Simulation summary

compound & method & remark & log10(kf/s⁻¹) at 200 °C, per site at unit coverages & log10(kf/s⁻¹) at 300 °C, per site at unit coverages & log10(kf/s⁻¹) at 400 °C, per site at unit coverages & 300 °C reverse rate constant per site at unit coverages, log10(k/s⁻¹) \\
\hline
elementary step cyclo[C(CHCH)CHCHCHCH]* + O* -> cyclo[C(CHC)CHCHCHCH]* + OH* on the Ru(0001) surface & harmonic transition-state theory on optB88-vdW//rev-vdW-DF2 & the same calculation in rev-vdW-DF2 missed its lab check on barriers & -1.4 & 1.2 & 3.1 & 5.1 \\
MoO2Cl2_ads + SiH3_ads → MoO2Cl_ads + SiH3Cl_ads over Mo(321) & harmonic transition-state theory on r2SCAN+rVV10//rev-vdW-DF2 & the same calculation in rev-vdW-DF2 missed its lab check on barriers; only an estimate, as no saddle converged; further bonds break past the saddle & -5.6 & -2.1 & 0.4 & 9.0 \\